Computed values

r2SCAN+rVV10 gives P4/mmm TiAl(101) with a P4_12_12 SiO2(101) overlayer (remark: this method missed its lab check) a film electronic permittivity (out-of-plane) of 2.25.

r2SCAN+rVV10 gives P6/mmm CoSn(10-10) on Pnma Ir2Si(001) a work of separation of 4.42 J m-2, a minimum distance across the interface d_min of 2.47 Å and a contact potential of -0.73 eV.

DFT-r2SCAN predicts that In-doped ZrSi(001)/Si(111) interface (In on Si site) (1.95×10¹⁴ per cm²) (remark: the contact is strongly strained; an idealized interface; this method failed its lab check) has a segregation energy from bulk Si of -0.92 eV, an energy of segregation to the interface from within ZrSi of -1.47 eV and a partitioning energy (bulk ZrSi minus bulk Si) of 0.55 eV.

r2SCAN+rVV10 gives R-3c AlF3(01-12) with a P4_2/mnm MgF2(100) overlayer a work of separation of 1.26 J m-2, a minimum distance across the interface d_min of 1.85 Å and an interface dipole of -2.00 eV.

r2SCAN+rVV10 with HSE06 band edges predicts that Fm-3m LiI(100) on R-3m RbLaSe2(10-11) has a band offset VBM(LiI) − VBM(RbLaSe2) of -0.93 eV and a band offset CBM(LiI) − CBM(RbLaSe2) of 1.17 eV.

r2SCAN with hybrid band edges gives the amorphous Mg0.8Si0.2O1.2/GaN insulator-semiconductor interface (remark: a learned potential made the glass) a hole barrier height of 1.598 eV.

r2SCAN+rVV10 with HSE06 band edges predicts that F-43m AlAs(110) on I-42d ZnSiAs2(110), fit 2 (remark: not checked against measurements) has a band offset VBM(AlAs) − VBM(ZnSiAs2) of -0.41 eV and a band offset CBM(AlAs) − CBM(ZnSiAs2) of -0.13 eV.

r2SCAN+rVV10 gives P-3m1 TiSe2(0001) with a Pm-3m TiIr3(111) overlayer a work of separation of 1.69 J m-2, a minimum distance across the interface d_min of 2.45 Å and a contact potential of -0.38 eV.

r2SCAN+rVV10 predicts that P4/mmm TiAl(101) with a Pnma PdGe(011) overlayer has a work of separation of 2.65 J m-2, a minimum distance across the interface d_min of 2.42 Å and a contact potential of 0.35 eV.

HSE06 with spin–orbit coupling gives the junction between Ge and InGaAs (25% In), (110) orientation, at the in-plane lattice constant of GaAs (remark: this method failed a lab check: barrier for electrons) a band offset CBM(In0.25Ga0.75As) − CBM(Ge) of -0.166 eV.

r2SCAN+rVV10 predicts that Im-3 IrP3(100) on I4/mmm K2MgH4(001) has a work of separation of 0.85 J m-2, a minimum distance across the interface d_min of 1.43 Å and an interface dipole of 2.63 eV.

r2SCAN with HSE06 band edges predicts that BaSi on Si(001), with segregated Sb (remark: this method failed its lab check) has a barrier height ΦBn of 0.43 eV and a barrier height ΦBp of 0.69 eV.

dielectric-dependent PBE0 gives the amorphous Sc0.6Si0.4O1.7/GaN insulator-semiconductor interface (remark: a learned potential made the glass) a calculated energy gap of the insulator of 7.043 eV.

r2SCAN+rVV10 gives R-3 BaSnF6(10-10) with a P4_12_12 SiO2(001) overlayer a work of separation of 0.81 J m-2, a minimum distance across the interface d_min of 1.60 Å and an interface dipole of -0.48 eV.

DFT-r2SCAN gives the AuCu3/O-terminated diamond(110) interface an areal energy density of the interface of 1.93 J m-2.

r2SCAN+rVV10 with HSE06 band edges predicts that RuAl(110) on GaN(10−10) (wurtzite structure) has a barrier height ΦBn of 1.45 eV.